* Bi2Se3 (space group Fddd): r2SCAN+rVV10 share of Bi s in the valence edge 12 %
* Bi1 F7 Zr1 (space group P2$_1$, monoclinic): r²SCAN share of Bi s in the valence edge 27 %
* B1 Bi1 F6 (space group P4/nmm, tetragonal): r²SCAN share of Bi s in the valence edge 28 %